Simulation summary

CHCCHCCHO on Rh(100) by rev-vdW-DF2 => minimum adsorbate–surface C–Rh distance 1.98 Å, minimum adsorbate–surface O–Rh distance 2.16 Å, adsorbate C–H bond length 1.10 Å, d_max(C-C) within the adsorbate 1.47 Å, adsorbate C–O bond length 1.35 Å